With PBEsol, we obtain for Cu_Ca in cubic antiperovskite Ca3SnO (1 of 21 replaced) a calculated gap between filled and empty levels of 0.000 eV.
With PBEsol, we obtain for the Pd6Ge2Sb(10-10) surface (P-62m) (12.3 Å thick film) a work function of 4.75 eV.